At the PBE level, cubic palladium diselenide shows a lattice parameter a of 6.269 Å.

According to r²SCAN, sodium(001) (#223) (14.1 Å thick layer) has an average DOS within approximately ±0.2 eV of the Fermi level of 0.484 states/eV per atom.

At the PBEsol level, beta-cobalt(111) (12.0 Å thick layer) shows an average DOS within approximately ±0.2 eV of the Fermi level of 0.912 states/eV per atom, a spin polarisation in the vicinity of the Fermi level of -67.08 % and a largest local spin magnetic moment μ_spin of 1.793 μB.

At the PBEsol level, N substituting for C in orthorhombic Co2C (Pnnm) (under +3.6% of biaxial strain in the (001) plane, 12.5% N) (remark: doubtful) shows an average DOS within approximately ±0.4 eV of the Fermi level of 1.031 states/eV per atom.